Computed values

orthorhombic In2 S3 (Pbcn) was studied in DFT-PBEsol, where its calculated minimum direct band gap equals 0.51 eV. Measurements on In2 S3 (β, I41/amd) find a smallest direct gap of 2.0 eV (300 K, optical).
monoclinic Er1 K1 O6 Si2 (C2/c) was studied in DFT-HSE06 (remark: 4f levels left out), where its calculated minimum direct band gap equals 6.89 eV and its calculated E_gap with SO coupling equals 6.89 eV.